{"formula": "In2Ag2Te3S", "sg": "C2", "xc": "HSE06 hybrid DFT", "computed band gap [eV]": 1.06}
{"formula": "Cu8Ge3", "sg": "C2/m", "xc": "r2SCAN meta-GGA", "density [g/cm³]": 8.72, "energy above competing phases [meV/atom]": 62, "cohesive energy [eV/atom]": 3.83, "states at Fermi level [per eV per atom]": 0.31}
{"formula": "Ti3MnSr4O12", "sg": "Im-3m", "xc": "r²SCAN+U", "largest atomic moment [μB]": 2.58, "magnetisation [T]": 0.00, "lead of parallel spins over the best other order [meV per magnetic atom]": -3}
{"formula": "ordered Hf0.75Ti0.25O2", "sg": "I-42m", "xc": "r²SCAN+rVV10", "density [g/cm³]": 9.11, "energy above competing phases [meV/atom]": 29, "cohesive energy [eV/atom]": 7.69}
{"formula": "K3AgF6", "sg": "P21/c", "xc": "r2SCAN meta-GGA", "remark": "the magnetic order is undecided", "net moment [μB/atom]": 0.20}
{"formula": "La8P4S3", "sg": "R-3m", "xc": "r²SCAN+rVV10", "net moment [μB/atom]": 0.00}
{"formula": "Cu3Mo2O8(OH)2", "sg": "P-1", "xc": "r²SCAN+U", "remark": "the magnetic order is undecided", "largest atomic moment [μB]": 0.69, "magnetisation [T]": 0.00, "lead of parallel spins over the best other order [meV per magnetic atom]": -2}
{"formula": "ZnBa2As2", "sg": "Ibam", "xc": "r²SCAN+rVV10", "density [g/cm³]": 5.39, "energy above competing phases [meV/atom]": -57, "cohesive energy [eV/atom]": 3.62}
{"formula": "GaBiTeO6", "sg": "P312", "xc": "r²SCAN+rVV10", "volume [Å³/atom]": 12.7}
{"formula": "cubic dititanium carbide", "case": "hydrogen interstitial defect (H_i)", "xc": "r2SCAN meta-GGA", "binding energy of one added H atom [eV]": 1.06, "volume that one added H atom takes up [Å³]": 0.0, "change of the cell's net moment with one H atom added [μB]": 0.00}
{"formula": "PtBe5", "sg": "F-43m", "xc": "r2SCAN meta-GGA", "volume [Å³/atom]": 8.8}
{"formula": "actinium trihydride", "sg": "Fm-3m", "xc": "optB86b-vdW", "volume [Å³/atom]": 12.1}
{"formula": "PtMgSi (100) surface", "sg": "Pnma", "xc": "r2SCAN meta-GGA", "surface energy [J/m2]": 1.10}
{"formula": "Sc4GeS3", "sg": "I4/mmm", "xc": "r²SCAN+rVV10", "density [g/cm³]": 3.94, "energy above competing phases [meV/atom]": -6, "cohesive energy [eV/atom]": 5.66, "states at Fermi level [per eV per atom]": 0.36}
{"formula": "yttrium indate", "sg": "P6_3cm", "xc": "r2SCAN meta-GGA", "density [g/cm³]": 5.97, "energy above competing phases [meV/atom]": 4, "cohesive energy [eV/atom]": 5.87}
{"formula": "ordered Mg0.25Cd0.75Te", "sg": "Amm2", "xc": "r2SCAN meta-GGA", "shear modulus [GPa]": 14, "Young's modulus [GPa]": 37}